DFT results

| crystal | system | theory | remark | result |
|---|---|---|---|---|
| reaction MoH(Cp)* → Mo(Cp)* + H* on Mo/N-terminated β-Mo2N(001) | - | rev-vdW-DF2 | this method puts whole depositions too far uphill | reaction energy (each species adsorbed separately) 0.36 eV |
| Si0.5Ge0.5(100)-(2×1), with one H on each dimer atom | etch step F2(g) → F (on a further Si and a further Ge) + F (on its neighbour Si), with the surface's Si-Ge parted (the first reaction of F2 near the Ge-Si dimer bond of (*Ge)2(*SiH)GeH), 1.22 nm² cell | r²SCAN+rVV10 | not checked against measurements; one random arrangement of the alloy | reaction energy (from the separated reactants to the product) -5.94 eV |
| elementary step SiHOH* + * → OH* + SiH* on Mo(321) | - | r²SCAN+rVV10//rev-vdW-DF2 | not checked against measurements | reaction energy (each species adsorbed separately) -0.85 eV |
| amorphous Al2O3 with 7.2 OH per nm² | reaction [C6H5O]* + MoO2Cl2 → Cl* + [C6H5O]MoO2Cl at a full inhibitor layer of phenol (bound by phenol + OH* → C6H5O* + H2O; 3.6 per nm²), 1.11 nm² cell | rev-vdW-DF2//r²SCAN+rVV10 | not checked against measurements; one patch of a glass that a learned potential made; the slab has a lower form | reaction energy (from the separated reactants to the separated products) 0.48 eV |
| the reaction CHCC* → CHC* + C* on Ir(211) | - | rev-vdW-DF2 | not checked against measurements | reaction energy (each species adsorbed separately) -0.69 eV |
| reaction Ni(CH3N(CH3)CH2C(CH3)O)(dmap)* → Ni(dmap)* + CH3N(CH3)CH2C(CH3)O* on Si-terminated NiSi2(111) | dmap: 1-dimethylamino-2-propoxide | rev-vdW-DF2 | this method puts whole depositions too far uphill | reaction energy (each species adsorbed separately) -1.32 eV |
| elementary step CH3C(O)2CHC(CH3)O* + * → CH3C(CH)O* + CH3C(O)O* on Cu(111) | - | optB88-vdW//rev-vdW-DF2 | not checked against measurements | reaction energy (each species adsorbed separately) -0.73 eV |
| the reaction TaI5* + AlI2* → TaI4* + AlI3* on Al-terminated Al3Ta(110) | - | rev-vdW-DF2 | this method puts whole depositions too far uphill | reaction energy (each species adsorbed separately) -1.62 eV |
| amorphous HfO2 with 6.7 OH per nm² | reaction [C5H7O2]* + Hf(NMe2)4 → NMe2* + [C5H7O2]Hf(NMe2)3* (Hf(NMe2)4 = tetrakis(dimethylamido)hafnium) at a full inhibitor layer of acetylacetone (enol) (bound by Hacac + OH* → C5H7O2* + H2O; 3.3 per nm²), less one molecule per cell,, 1.19 nm² cell | optB88-vdW//r²SCAN+rVV10 | not checked against measurements; one patch of a glass that a learned potential made; other bonds change too | reaction energy (from the separated reactants to the adsorbed products) -0.39 eV |
| reaction SiClCH3* → SiCH3* + Cl* on Si-terminated ZrSi2(021) (axes c < a < b) | - | optB88-vdW//rev-vdW-DF2 | not checked against measurements | reaction energy (each species adsorbed separately) -0.65 eV |
| reaction C2H4* → 2 CH2* on Al-terminated γ-TiAl(110) | - | RPBE//rev-vdW-DF2 | not checked against measurements | reaction energy (each species adsorbed separately) -0.92 eV |
| amorphous TiO2 film surface with an areal OH density of 4.1/nm² | reaction O-H* + Ru(EtCp)2 → O-Ru(EtCp)* + EtCpH (Ru(EtCp)2 = bis(ethylcyclopentadienyl)ruthenium), surface cell area 1.46 nm² | optB88-vdW//r²SCAN+rVV10 | not checked against measurements; one patch of a glass that a learned potential made | reaction energy (from the separated reactants to the adsorbed products) -0.64 eV; reaction energy (from the separated reactants to the separated products) 0.92 eV; desorption energy of the gaseous product 1.56 eV |
| reaction C2H6* → 2 CH3* on Si-terminated C49-TiSi2(021) (axes a < c < b) | - | rev-vdW-DF2 | not checked against measurements | reaction energy (each species adsorbed separately) -1.00 eV |
| non-crystalline SiO2 | reaction Si-O + HF → Si-F + H-O of one molecule with one Si-O bond, lowest located in a site search for this bond type | PBE0-D3(BJ) on r²SCAN+rVV10 geometries | the same calculation in r2SCAN+rVV10 missed its lab check on reaction energies; a learned potential made the glass | reaction energy (from the free gas and the empty glass, negative if favourable) -1.07 eV |
| bare ruthenium(0001) | reaction PhPO3H2 → C6H6O3P* + H* (by O-H scission; PhPO3H2 = phenylphosphonic acid), surface cell area 1.01 nm² | rev-vdW-DF2//r²SCAN+rVV10 | not checked against measurements | reaction energy (from the separated reactants to the adsorbed products) -4.38 eV |
| loss of one H atom from adsorbed CH3C(CH2)OH to the Ni(111) surface, leaving CH3C(CH)OH* and H* | - | RPBE//rev-vdW-DF2 | not checked against measurements | reaction energy (each species adsorbed separately) -0.20 eV |